Calculated properties

Task: estimate the LAK ΔSCF on r²SCAN geometries result for an O atom (of a hydroxyl; neighbours Zn at 2.05 Å (which has 4 O), In at 2.16 Å (5 O); H at 0.962 Å; 0.96 Å from the defect) at interstitial H (charge -1; as a hydroxyl; nearest metals Zn at 2.7 Å, In at 2.8 Å, Ga at 2.8 Å, In at 3.0 Å and Zn at 3.1 Å) in amorphous InGaZnO4 of low density (5.24 g/cm³) (remark: a learned potential made the glass; metals trap two of the electrons, and in HSE06 such forms are almost never as stable as charge +1; includes a lasting rearrangement of the glass; without the cell's charged background, about 0.2 eV higher per unit of positive charge).
Answer: core-level O 1s binding-energy shift (relative to its element's mean in the defect-free film) 1.34 eV